r2SCAN run on ordered Mg0.5Cd0.5S0.5Se0.5 (P3m1), at p = 2 GPa finished: volume = 25 Å³ per atom
r²SCAN50+SOC run on ordered Sn0.25Si0.75 (P2/m) finished: volume = 23 Å³ per atom
PET-OMAD-S (machine-learned potential) run on Y2PtZn (Amm2) finished: volume = 22 Å³ per atom
PBEsol run on LaCo2SbAs (Fmm2) finished: volume = 18 Å³ per atom